Computed values

non-crystalline SiO2 with 4.1 surface OH groups per square nanometer, RuO4 adsorbed on a full inhibitor layer of pivalic acid (bound by tBuCOOH + OH* → C5H9O2* + H2O; 2.8 per nm²), 1.45 nm² of surface per supercell | r²SCAN+rVV10 (remark: not checked against measurements; one patch of a glass that a learned potential made; the slab has a lower form) | adsorption energy of the intact molecule, negative when bound -0.57 eV